Simulation summary

ZnSiO3 (C2/m), neutral O interstitial, 30-atom cell by PBEsol → maximum change in position of a host atom 0.474 angstrom
SrInAl<sub>2</sub>Sb(11-20) slab (#156), 9.0 Å thin film by PBEsol (remark: doubtful) → DOS within ~0.2 eV of E<sub>F</sub> 0.314 states/eV per atom
AlBN2 (P3m1), (11-20) surface, 4.3 Å film by LAK → EA 2.8 eV
W<sub>2</sub>FeB<sub>2</sub>(100) slab (#71), 11.1 Å thin film by MACE-MPA-0 (machine-learned potential) → surface energy per unit area 4.0 J m-2